First-principles data

atomic Cl adsorbed on Si-terminated C54-TiSi2(111) precovered with 1.7 C6H6 per nm², 1.82 nm² cell; r2SCAN+rVV10//rev-vdW-DF2 (remark: the same calculation in rev-vdW-DF2 missed its lab check on clean surfaces; the clean surface's cell may differ in width); ΔE_ads relative to the clean surface (positive = weaker adsorption) -0.06 eV
CH3OH(ads) on Ru(0001) at a preadsorbed TMM coverage of 2.9 nm⁻², 1.02 nm² cell, tmm: trimethylenemethane; optB88-vdW//rev-vdW-DF2 (remark: the same calculation in rev-vdW-DF2 missed its lab check on clean surfaces; it binds differently on the clean surface); ΔE_ads relative to the clean surface (positive = weaker adsorption) 0.45 eV
Si3H8 adsorbed on Co/Si-terminated CoSi(100) precovered with 8.5 Cl per nm², 1.17 nm² cell; optB88-vdW//rev-vdW-DF2 (remark: the same calculation in rev-vdW-DF2 missed its lab check on clean surfaces; the surface itself rearranges; it may split as it lands; an adsorbate has partly split; an adsorbed state may be short-lived; it binds differently on the clean surface); ΔE_ads relative to the clean surface (positive = weaker adsorption) 2.59 eV
Cu(hfac)(vtms) adsorbed on Al-terminated θ-CuAl2(001) precovered with 1.6 hfac per nm², 1.83 nm² cell, hfac: hexafluoroacetylacetonate, vtms: vinyltrimethylsilane, SiC5H12; RPBE//rev-vdW-DF2 (remark: the same calculation in rev-vdW-DF2 missed its lab check on clean surfaces; the surface itself rearranges; the layer rearranges into a higher form than its reference, and a lower one may exist; it may split as it lands; it binds differently on the clean surface); ΔE_ads relative to the clean surface (positive = weaker adsorption) 1.62 eV